Calculated properties

crystal; symmetry; system; method; remark; conduction-band effective mass [mₑ]
SnSi4GeN8; Pm; -; PBEsol; -; 0.44
YInGa2Al4O12; R3; -; AM05; -; 0.31
brucite MgH₂O₂; P3̄m1, trigonal; two-dimensional crystal, 1 layer; optB86b-vdW; -; 0.77
α-GeSe; -; two-dimensional crystal, 4 layers; r²SCAN+rVV10; doubtful; 0.17
W₃S₅Te; Cm, monoclinic; two-dimensional crystal, 2 layers; PBE+D3(BJ); doubtful; 0.70
gamma-GaSe; R3m; sheet, 2 layers; PBE+D3(BJ); -; 0.14
Sb₂SeSTe; Pm, monoclinic; -; LDA; doubtful: the gap is so narrow that the bands may be inverted; 0.14
GaAl₃Li₄O₈; P1, triclinic; -; PBEsol; -; 0.46
WHfO₅; Pmc2₁, orthorhombic; -; PBEsol; -; 1.74
CdPb2Cl6; P-31m; -; LDA (VWN); -; 0.37
MoSeTe; Pm, monoclinic; -; PBE+D3(BJ); doubtful; 0.61
GeCO4; P1; -; PBE; -; 1.16
Pb₈Se₃STe₄; R3̄m, rhombohedral; -; r²SCAN+rVV10; -; 0.15
Zn₈SeS₆O; F4̄3m, cubic; -; PBE+D4+U; -; 0.21
TiHfSr₂O₆; I4/m, tetragonal; -; SCAN; doubtful; 0.80
Zn₅SSe₂Te₂; R3m, rhombohedral; -; PBEsol; -; 0.09